{"compound": "Ba5Sb2OSe", "space_group": "#123", "method": "MS1", "calculated smallest direct gap [eV]": 0.947}
{"compound": "FeAu2Ga", "space_group": "#225", "method": "LDA", "remark": "not the ground state", "net moment [μB/atom]": 0.72}